Within HSE06+D3(BJ)//r²SCAN+rVV10, a 2-atom antimony cluster adsorbed on the α-cristobalite SiO2(101) surface bearing 2.4 trimethylsiloxy and 2.4 OH groups per nm² (non-reacted adsorption configuration) (remark: the same calculation in r2SCAN+rVV10 missed its lab check; may include a change of the surface itself; an atom lies within the surface) is found to have an E_upright/heaped − E_flat of -0.15 eV.

Within ωB97M-V//ωB97X-D3(BJ), the gas-phase dissociation TiH(vinyl)3 → TiH(vinyl)2 + C2H3 (remark: not checked against measurements; unsure, as CCSD(T) disagrees) is found to have an energy required to break the bond at T = 0 K of 2.62 eV.

Within r²SCAN+rVV10//rev-vdW-DF2, CH3OH(ads) → CH3(ads) + OH(ads) on O-covered Mo(110), initial O coverage 8.0 atoms nm⁻² (1.12 nm² surface supercell) (remark: not checked against measurements) is found to have a reaction energy for separately adsorbed reactants and products of -1.47 eV.

Within r²SCAN+rVV10, the ligand transfer F* + GeCl4 → Cl* + GeFCl3, which hands Cl to a top Mg atom (originally bonded to 5 F) on (110) facet of MgF2 (surface unit cell of 1.58 nm²) (remark: the ligand ends on another atom) is found to have a zero-point correction to ΔEr, non-interacting reactants to non-interacting products of 0.00 eV.

An In atom (bonded to 7 O; 2.85 Å from the defect) at interstitial H (charge +1; as a hydroxyl; nearest metals In at 2.5 Å, In at 2.5 Å, In at 2.6 Å, In at 2.9 Å and Ga at 3.0 Å) in a-InGaO (In:Ga = 2:1) was studied in HSE06 on r²SCAN geometries (remark: such values missed their lab check, which had only other elements; a learned potential made the glass), where its ¹¹⁵In quadrupolar coupling constant C_Q equals -165 MHz.

A surface O atom (bonded to 3 Al, and to Hf of the adsorbate; 1.3 Å below the adsorbate-free surface's top heavy atom) beside intact adsorbed HfCl4 on hydroxylated (1-102) surface of α-Al2O3 with OH coverages of 4.1 nm⁻² (terminal) and 4.1 nm⁻² (bridging) (surface coverage 0.82 nm⁻²) was studied in PBEsol ΔSCF on r²SCAN+rVV10 geometries (remark: its lab check passed, but had no case like this; a bond of the surface opens), where its O 1s BE (vs. E_vac of the adsorbate-free surface, one-point calibration to experiment) equals 535.33 eV and its O 1s BE shift from the substrate signal equals -0.54 eV.

4H-SiC (P63mc) with S on 6.25% of the Si sites (3.0×10²¹ cm⁻³) (periodic array of neutral dopants, site beside 4 C (quasi-cubic), at the undoped r2SCAN lattice, site symmetry m, no spin-orbit coupling) was studied in HSE06 on r²SCAN geometries (remark: not checked against measurements), where its doping-induced energy shift of the bottom level of the split CB edge manifold equals -0.269 eV, its spectral weight of the lowest level of the split conduction band edge equals 24 %, its ΔE of the second-lowest split CBM level (doped minus undoped) equals -0.095 eV, its spectral weight of the second-lowest CBM-derived level equals 19 %, its change in energy on doping of the third-lowest component of the split conduction band edge equals -0.045 eV and its spectral weight of the third-lowest level of the split bottom of the conduction band equals 25 %.

Within r2SCAN meta-GGA, a single layer of SnS-type SiTe (geometry optimization started from a polar phase) (remark: not checked against measurements; another form is lower than the polar one) is found to have an armchair lattice parameter aac of 4.390 angstrom, a zigzag lattice constant of 4.073 angstrom, a thickness between the outermost atomic planes of 2.84 angstrom and an in-plane polar displacement of the cations along the armchair (AC) direction of 0.389 angstrom.

Within DD-PBE0 on HSE06 geometries, the C-Ga pair (C_{i}–Ga_{Si}) in 4H-carborundum (4H polytype, charge 0, spin 1/2, on the quasi-cubic site of Si, about Cs symmetry, nucleus: C with 4 Si at 1.86 to 1.90 Å, 3.02 Å from the atom with the most spin, mean of 2 alike) is found to have an isotropic ¹³C hyperfine coupling constant of 11.2 MHz, a ¹³C anisotropic hyperfine parameter b (A∥ = a + 2b) of 1.92 MHz and a spin density integrated over the atom's Voronoi cell of 0.018 electrons.

An In atom (with a share of the trapped electrons; neighbours O at 2.15, 2.17 and 2.23 Å; nearest metal In at 2.86 Å; 3.82 Å from the defect) at interstitial H (charge -1; as a hydroxyl; nearest metals Ga at 2.5 Å, Ga at 2.6 Å, Ga at 2.8 Å, Ga at 3.0 Å and Ga at 3.2 Å) in amorphous In-Ga oxide (In:Ga = 1:5) was studied in r2SCAN meta-GGA (remark: a learned potential made the glass; metals trap two of the electrons, and in HSE06 such forms are almost never as stable as charge +1; includes a lasting rearrangement of the glass), where its excess s-electron population in the atomic sphere over that of the same atom in the absence of the defect equals 0.24.

the fifth transition state in the aqueous cleavage of the Hf-O bond of Hf(OH)3-OHf(OH)3 (a cluster model of HfO2) by H3PO4 (2 further explicit waters, etchant at 1 mol/L, a path on which the metal first binds the new group; at this point: Hf-O breaks) was studied in ωB97M-V/SMD//B3LYP-D4, where its bond order (Wiberg) of the Hf–O linkage to the departing fragment equals 0.06, its charge of the central Hf in Knizia's intrinsic atomic orbital scheme equals 1.79 e and its intrinsic atomic orbital (IAO) charge of the departing oxygen equals -0.80 e.

Within PBEsol + harmonic transition-state theory on rescaled r²SCAN geometries and vibrations, F migration by the interstitial mechanism in NbC in Fm-3m (at rest F takes a site of C and pushes that atom out, under 1 bar of F2, as if the solution stayed dilute and no compound formed) (remark: not checked against measurements; the defect's cell may have distorted, which slightly raises its energy; one saddle of the network is mostly a move of host atoms, with an assumed prefactor) is found to have a base-10 logarithm of the permeability in atoms per meter per second at 100 °C of -34.2, a base-10 logarithm of the permeability in atoms per meter per second at 400 °C of -11.1 and a base-10 logarithm of the permeability in atoms per meter per second at 800 °C of -0.2.

Within HSE06 hybrid DFT, the Mg-Hf pair (Mg_{Ga}–Hf_{Ga}) in beta-gallium sesquioxide in C2/m (ground-state structure at each charge state q) (remark: not checked against measurements) is found to have a change in defect formation energy at -1.5% volumetric strain under hydrostatic deformation, charge state 0 of 181 meV, a change in defect formation energy at +1.5% volumetric strain under hydrostatic deformation, charge state 0 of -179 meV, an E_form(ε_biax = -2%) − E_form(ε_biax = 0), (001) plane, q = 0 of 325 meV, an E_form(ε_biax = +2%) − E_form(ε_biax = 0), (001) plane, q = 0 of -342 meV, a change in defect formation energy at -1% strain under uniaxial stress along [100], charge state 0 of 42 meV and a change in defect formation energy at +1% strain under uniaxial stress along [100], charge state 0 of -40 meV.

the gas-phase ligand exchange MoH2(EtCp)2 + SiH3N(CH3)2 → MoH(N(CH3)2)(EtCp)2 + SiH4 was studied in ωB97X-D3(BJ), where its distance between the Mo and H atoms of the reacting bond in the first reactant equals 1.67 angstrom, its Mo–H Mayer bond order in the first reactant (reacting bond) equals 0.84, its Mo Hirshfeld charge (first reactant) equals 0.35 e, its bond distance d(Si–N) (reactant 2, reacting bond) equals 1.72 angstrom, its Mayer bond order of the reacting Si-N bond in the second reactant equals 1.11 and its Hirshfeld charge on Si in the second reactant equals 0.34 e.

Within r²SCAN ΔSCF on r²SCAN+rVV10 geometries, an O atom (bonded to C) of intact adsorbed CO2 on bare Si0.5Ge0.5(100), with buckled dimers (p(2×2)) (coverage 0.82 per nm²) (remark: not checked against measurements; one random arrangement of the alloy) is found to have an initial-state term of ΔEB(O 1s) relative to O attached to C in CO2 gas of -1.95 eV.

Within LAK ΔSCF on r²SCAN geometries, an O atom (of a hydroxyl; neighbours Ga at 2.00 Å (which has 5 O), Zn at 2.04 Å (4 O), In at 2.35 Å (6 O); H at 0.974 Å; 0.97 Å from the defect) at interstitial H (charge +1; as a hydroxyl; nearest metals Ga at 2.4 Å, In at 2.5 Å, Zn at 2.6 Å, Zn at 2.7 Å and In at 3.2 Å) in a-InGaZnO (In:Ga:Zn = 2:1:3) (remark: a learned potential made the glass; includes a lasting rearrangement of the glass; without the cell's charged background, about 0.2 eV higher per unit of positive charge) is found to have a ΔBE(O 1s) relative to the O mean in the defect-free film of 1.65 eV.

Within HSE06-D3//r²SCAN+rVV10, HBr on clean monoclinic WO3(001) (associative (non-dissociative) adsorption at 0.92 nm⁻²) (remark: not checked against measurements; at best metastable, as a reacted form is lower in r2SCAN+rVV10) is found to have an adsorption energy, defined as E(adsorbate/surface) − E(surface) − E(free adsorbate) of -0.58 eV.

Within r2SCAN meta-GGA, the H-H pair (H_{i}–H_{i}) in bromellite (beryllium monoxide) (charge 0, C3v symmetry, local vibrational mode: the highest of 3, mainly a stretch of H-H) is found to have an E_kin(atom)/E_kin(mode) for the other of the two H atoms in the defect of 0.51, a KE(H)/KE(mode) for one of the defect's two H atoms of 0.48 and an angle of the mode eigenvector to the crystallographic c axis at the second of the defect's two hydrogen atoms of 0 °.

interstitial fluorine near the interface between amorphous Al2O3 and the underlying amorphous InGaZn4O7 (0.3 Å into the amorphous Al2O3 from interface 1, bonded to 2 Al at charge +3, bonded to 1 Al + 1 Zn at charge -1, Fermi level at the VBM of amorphous InGaZn4O7, against F2 molecules) was studied in HISS (remark: one site in one model; not checked against measurements), where its formation energy (q = 0) equals -0.40 eV and its formation energy (q = -1) equals 0.88 eV.

Si on Hf's site next to Si on Hf's site in monoclinic HfO2 in P21/c (charge -1, spin 1/2, about C1 symmetry, nucleus: O with 1 Si at 1.70 Å and 2 Hf at 2.11 to 2.15 Å, 1.7 Å from the atom with the most spin) was studied in DD-PBE0 on HSE06 geometries (remark: this charge is never the stable one), where its isotropic part of the ¹⁷O hyperfine tensor equals -29.8 MHz, its ¹⁷O anisotropic HFCC A_aniso (A∥ = A_iso + 2A_aniso) equals -8.23 MHz, its ¹⁷O quadrupole coupling constant equals 2.40 MHz and its spin density integrated over the atom's Voronoi cell equals 0.048 electrons.

Within r²SCAN+rVV10, a parallel bilayer of MgCl2 on HfS2 with its upper layer shifted 7/12 of the cell's long diagonal from AbC CaB stacking (in-plane positions lettered from the bottom up, anions as capitals, layers strained to match, AbC AbC corresponds to 1/3) (remark: not checked against measurements) is found to have a ΔE_stack vs. AbC AbC of 11.25 meV per unit cell, an interlayer distance between facing atomic planes of 3.198 angstrom and a dipole potential step (upper vacuum relative to lower vacuum) of 63.6 mV.

Within r2SCAN meta-GGA, Re on In's site in bixbyite In2O3 in Ia-3 (on the In site with 6 O neighbours at a mean 2.19 Å, net spin 1 μB at charge +3 and 2 μB at charge +2) (remark: the host also self-traps holes; such energies were too low in their lab check) is found to have a vertical emission energy for radiative hole capture at charge state +2 of 0.11 eV.

The band of the Ga-N stretch of N bonded to two C and Ga (mixed with the skeletal bend at N bonded to two C and Ga; the higher in wavenumber of 2 such; one mode per cell) at the reacting site after the step SiMe3(NMe2) → SiMe3* + NMe2* on bare GaAs(110) (1.4 nm² cell) was studied in GGA-PBEsol (remark: the product may have lower forms), where its d_avg of the bonds involved in the stretching mode equals 1.869 angstrom.

An O atom (bonded to 2 In and 1 Zn; to 3 In and 1 Zn without the defect; 2.23 Å from the defect) at an O vacancy (charge +2; the missing O was bonded to 3 In; nearest metals In at 2.4 Å, In at 2.5 Å, In at 3.0 Å, Zn at 3.1 Å and In at 3.2 Å) in a-InGaZnO (In:Ga:Zn = 3:1:1) was studied in r2SCAN meta-GGA (remark: not checked against measurements; a learned potential made the glass; without the cell's charged background, about 0.2 eV higher per unit of positive charge; with the core hole its sign may differ), where its initial-state O 1s core-level shift (CLS) from the mean O binding energy in the defect-free film equals 0.11 eV and its ΔEB(O 1s, initial state) with respect to the same site in the defect-free cell equals 0.36 eV.

Within LAK with a full core hole on r²SCAN geometries, an O atom (neighbours Ga at 1.95 Å (which has 4 O), Zn at 2.05 Å (4 O), Ga at 2.14 Å (3 O), Ga at 2.19 Å (5 O); 2.92 Å from the defect) at an O vacancy (charge 0; the missing O was bonded to 2 Ga and 1 Zn; nearest metals Ga at 1.5 Å, Ga at 1.8 Å, Ga at 3.2 Å, Zn at 3.3 Å and Zn at 3.4 Å) in a-InGaZnO (In:Ga:Zn = 1:1:2) (broadening width 1 eV, energies corrected to reproduce the experimental peak in ZnO) (remark: such values missed their lab check; a learned potential made the glass; includes a lasting rearrangement of the glass) is found to have an O K-edge absorption onset at a cross section of 0.25 Mb of 532.26 eV, a centre of gravity of the oxygen K-edge X-ray absorption spectrum over 528–548 eV of 538.14 eV, a 1st peak energy in O K-XANES (of 3 peaks) of 534.1 eV, an energy position of oxygen K-edge XANES peak 2 of 3 of 542.3 eV and an O K-edge XAS peak energy E_peak (3rd of 3) of 544.6 eV.

the prereaction complex for gas-phase formation of TaH3F2 and HF from TaH2F3 and H2 by protonolysis (2S+1 = 1) was studied in ωB97X-D3(BJ), where its entropy relative to the separated reactants at 298 K and 1 bar equals -120.1 J/(mol K), its r_Ta–H (extra reactant–reactant bond) equals 2.10 angstrom, its bond order (Mayer) of the additional Ta···H bonding interaction between the reactants equals 0.24 and its q_Hirshfeld (first reactant fragment) equals -0.11 e.

a freestanding ZrO2 membrane with (100) faces and 6 cation layers, derived from the polar oIII polymorph (Pca2_1) (polar axis c, 1×2 cell, bare, doped with 1 N for O and 1 F for O per 51 Å² cell, dopants in the outermost cation layer) was studied in one-shot HSE06 on r²SCAN+rVV10 orbitals and geometries (remark: not checked against measurements), where its N dopant solution energy vs. HF and NH3 taken in and H2O expelled equals 0.947 eV per N.

Se-doped 2H-MoTe2 (P63/mmc) with 2.08% of Te sites substituted (5.4×10²⁰ cm⁻³) (layered bulk, periodic dopants (q = 0), undoped r2SCAN+rVV10 cell, w/o SOC) was studied in HSE06 on r²SCAN+rVV10 geometries (remark: not checked against measurements), where its zone-folding-corrected conduction-band group velocity relative to the undoped band's, at the Fermi level that one electron per dopant would give equals 0.99, its retained spectral weight (unfolded conduction band, at the level for 1 electron/dopant) equals 97 %, its Se-derived fraction of the conduction band (CB) at the nominal Fermi level for one electron per impurity equals 0.4 % and its projection of the pristine host conduction band onto the atom the dopant replaces, at the Fermi energy assuming one electron per dopant equals 0.5 %.

antipolar o-Hf0.5Zr0.5O2 (Pbca) with 12.5% Al cation substitution compensated by 3.12% vacancies on the O sublattice (epitaxially strained to the (111) plane of the polar phase at -2% biaxial strain, in its own lowest-energy orientation, single Hf14Zr14Al4O62 SQS) was studied in GGA-PBEsol (remark: not checked against measurements; the monoclinic phase is strongly distorted), where its total energy referenced to the monoclinic film equals 17.7 meV per formula unit.

Within harmonic transition-state theory on optB88-vdW//rev-vdW-DF2, I abstraction from adsorbed SiI3OC(CH3)(CHC(CH3)(O)), giving SiI2OC(CH3)(CHC(CH3)(O))* + I*, on Co/Si-terminated CoSi2(110) (remark: the same calculation in rev-vdW-DF2 missed its lab check on barriers; the saddle has no imaginary mode on a rigid slab) is found to have a common logarithm of the rate constant of the back reaction in s⁻¹ per site, at 300 °C and unit coverages of -1.7 and a log10 of the reactive sticking probability at 300 °C of 0.0.

Al on Si's site next to interstitial H in HfSiO4 in I41/amd (charge -1, spin 1/2, about C1 symmetry) was studied in PBEsol on HSE06 geometries (remark: this charge is never the stable one), where its total spin-up minus spin-down population of the Al atoms equals 0.01 electrons, its total spin-up minus spin-down population of the H atoms equals 0.55 electrons, its total spin-up minus spin-down population of the Hf atoms equals 0.03 electrons, its total spin-up minus spin-down population of the O atoms equals 0.41 electrons and its total spin-up minus spin-down population of the Si atoms equals 0.01 electrons.

Within RPBE//r²SCAN+rVV10, the reaction Zr* + PEt3(g) → Zr(PEt3)* at a top Zr atom (originally bonded to 6 F) on β-ZrF4(100) surface (surface unit cell of 1.54 nm²) (remark: not checked against measurements) is found to have an energy change on ligand uptake of -0.28 eV.